First-principles data

Compound	Space group	Case	Method	Remark	Result	experiment
Ag2CuSnS4	I-4	Al on the Sn site (Al_Sn), sublattice concentration 1/4	PET-MAD-S 1.6 (machine-learned potential)	-	energy of substitution -1.30 eV	-
Hf2CoGe2	Cmmm	Fe substituting for Co, 1 in 6	r2SCAN meta-GGA	-	cell parameter a 9.148 angstrom; b-axis lattice constant 9.149 angstrom; c 3.979 angstrom; ⟨d⟩ from the doped site to its 4 NNs 2.520 angstrom; ΔV_atom/V_atom 2.361 %	-
Rb2KNbO4	I-42m	Ca on the K site (Ca_K), sublattice concentration 1/4	OFR2	doubtful: the moment doesn't fit the electron count, so bands are partly filled on this k-mesh	net spin magnetization integrated over the cell 0.778 Bohr magnetons; largest on-site spin moment 0.079 Bohr magnetons	-
VPdNi4	F-43m	neutral missing vanadium atom (Va_V), supercell size: 24 atoms, reference: pure elements	HSE06 hybrid DFT	doubtful: it includes the strain energy of another functional's geometry	formation energy E_f 3.33 eV	-
(110)-oriented Sc5Co surface	C2/m	d_slab = 12.4 Å	DFT (PBEsol)	-	WF 2.95 eV	-
(010)-oriented ScRhGe surface	Pnma	d_slab = 8.2 Å	r2SCAN meta-GGA	-	γ_surf 1.88 J/m²	-
Ba2WO3F4	Cc	P on the O site (P_O) (site 2 of 3), sublattice concentration 1/12	MS-PBEl	-	net spin magnetization integrated over the cell 0.999 Bohr magnetons; largest on-site spin moment 0.347 Bohr magnetons	-
InAl2P2As	Cm	-	PET-OMat-S (machine-learned potential)	-	formation energy -0.46 eV/atom	-
orthorhombic AgCNS	Pnnm	Bi substituting for Ag, 1 in 8	AM05	doubtful: it includes the strain energy of another functional's geometry	energy of substitution 1.26 eV	-
tetragonal BaTiO3	-	-	r2SCAN meta-GGA	-	calculated band gap E_g 2.23 eV	band gap = 3.2 eV (undoped)
Ba2GeO4	I4/mmm	-	r2SCAN meta-GGA	-	cell parameter a 3.993 angstrom; c 13.04 angstrom	-
(100)-oriented Rh3NiB2 surface	C2/m	d_slab = 10.9 Å	HSE06 hybrid DFT	doubtful: it includes the strain energy of another functional's geometry	γ_surf 2.45 J/m²	-
Ti4InSn	P-6m2	-	r2SCAN meta-GGA	-	mass per unit volume 6.429 g/cc; average nearest-neighbor distance 2.754 angstrom; average distance d_avg from In to the 11 nearest atoms 2.942 angstrom	-
CoAl5	P3m1	neutral N interstitial, 48-atom cell, Co-rich	GAM	doubtful: it includes the strain energy of another functional's geometry	formation energy E_f 1.24 eV	-
β-Cu3V2O8	-	Li on the Cu site (Li_Cu) (site 2 of 2), sublattice concentration 1/6	DFT (PBEsol)	not the ground state	electronic density of states near the Fermi level (within about 0.4 eV) 0.270 states/eV per atom; electron spin polarization in an energy window around E_F 6.53 %; net spin magnetization integrated over the cell 3.964 Bohr magnetons; largest on-site spin moment 0.538 Bohr magnetons	-
Al6As5Se	C2/m	-	MACE-MPA-0 (machine-learned potential)	-	Debye characteristic temperature from elastic data 386.1 K	-
CsYCdBr6	P312	neutral native Br interstitial (Br_i), supercell size: 27 atoms	optPBE-vdW	-	net spin magnetization integrated over the cell 1 Bohr magnetons; largest on-site spin moment 0.354 Bohr magnetons	-
(100)-oriented Mg2La2Sb2N surface	I4/mmm	d_slab = 9.1 Å	HSE06 hybrid DFT	doubtful: it includes the strain energy of another functional's geometry	γ_surf 0.94 J/m²	-
La6IrTe2	P31m	Cl on the Te site (Cl_Te), sublattice concentration 1/6	rev-vdW-DF2	doubtful: it includes the strain energy of another functional's geometry	energy of substitution 0.27 eV	-
ordered SnS0.8Se1.2	P3m1	Sb on the Sn site (Sb_Sn) (site 4 of 5), sublattice concentration 1/15	mBEEF	doubtful	net spin magnetization integrated over the cell 0.125 Bohr magnetons; largest on-site spin moment 0.019 Bohr magnetons	-
NbWMoSe6	Cm	As on the Se site (As_Se) (site 3 of 6), sublattice concentration 1/18	HSE06+D3(BJ)	-	electronic density of states near the Fermi level (within about 0.4 eV) 0.279 states/eV per atom	-
SrCuMnSe3	P2_1/m	-	PBEsol+SOC	-	total magnetic moment per atom 0.67 μB per atom	-
ordered Ge1.5Si5.5C	P1	-	HSEsol	-	electronic density of states near the Fermi level (within about 0.4 eV) 0.055 states/eV per atom	-
Ba3SiO5	I4/mcm	Sr on the Ba site (Sr_Ba) (8-fold site), sublattice concentration 1/12	r2SCAN meta-GGA	-	calculated largest gap near E_F 3.971 eV; calculated energy separation between the highest filled and lowest empty states 3.971 eV	-
Rb4Al3InBi4H4	P3m1	-	HSE06 hybrid DFT	-	mass per unit volume 4.913 g/cc; average nearest-neighbor distance 2.244 angstrom; cell parameter a 9.135 angstrom; c 6.444 angstrom; mean In NN distance 1.836 angstrom; mean Al NN distance 1.652 angstrom	-
CaGa2Al	Pnma	-	DFT-LDA	-	electronic density of states near the Fermi level (within about 0.4 eV) 0.306 states/eV per atom	-
(110)-oriented CdZn2O3 surface	I4/mmm	d_slab = 4.5 Å	DFT (PBEsol)	-	ionization potential 5.07 eV	-
VCr3	P4/mmm	-	rVV10	-	electronic density of states near the Fermi level (within about 0.4 eV) 0.637 states/eV per atom	-
(100)-oriented Sc3Ir2Cu surface	Cmmm	d_slab = 9.1 Å	r2SCAN+SOC	doubtful: it includes the strain energy of another functional's geometry	γ_surf 1.61 J/m²	-
PtSeTe	P3m1	Fe on the Pt site (Fe_Pt) (site 2 of 4), 6.25% Fe substitution	optB88-vdW	-	electronic density of states near the Fermi level (within about 0.4 eV) 0.385 states/eV per atom; electron spin polarization in an energy window around E_F -5.92 %; net spin magnetization integrated over the cell 0.436 Bohr magnetons; largest on-site spin moment 0.487 Bohr magnetons	-
ordered Hf2.5Zr0.5GaO	Amm2	-	HSEsol+SOC	doubtful: it includes the strain energy of another functional's geometry	mixing enthalpy with respect to Cmcm Zr3GaO and Cmcm Hf3GaO 2.081 meV per atom	-
MnFe4Al3	P4/mmm	-	PET-OMat-S (machine-learned potential)	-	B_0 174 GPa	-